Calculated properties

According to r2SCAN0, Mg₈WO₃₂S₇ [Cm, monoclinic] has a crystal density of 3.46 g/cc and an E_hull (compound itself excluded from the hull) of 17 meV/atom. According to DFT-r2SCAN, Pt₅La [P6/mmm, hexagonal] has a bulk modulus B_0 of 195 GPa.